Simulation summary

r2SCAN+rVV10 gives RbBiPo₂ in R-3m a field gradient Vzz (Rb) of -2.87 ×10²¹ V/m², a field gradient's asymmetry (Rb) of 0.00, a quadrupole coupling size (Rb) of 9.26 MHz, a highest NQR line (Rb) of 4.63 MHz, a field gradient Vzz (Bi) of 0.22 ×10²¹ V/m² and a field gradient's asymmetry (Bi) of 0.00. r²SCAN predicts that Sc₂HfNiIr₂Al₃ in Amm2 has an interband ε2 (0.5 eV) of 60, an interband ε2 (0.75 eV) of 44, an interband ε2 (1 eV) of 32, an interband ε2 (1.25 eV) of 28, an interband ε2 (1.5 eV) of 22 and an interband ε2 (2 eV) of 18. r²SCAN predicts that Ta2V3Ru in R-3m has a mean Bader basin volume (Ta) of 16.8 Å³, a mean Bader basin volume (V) of 12.0 Å³ and a mean Bader basin volume (Ru) of 20.4 Å³. r²SCAN predicts that Mg₈Rh₂Ir in C2/m has a wavelength (dip in reflectance) of 420 nm and a reflectance (dip in reflectance) of 49 %.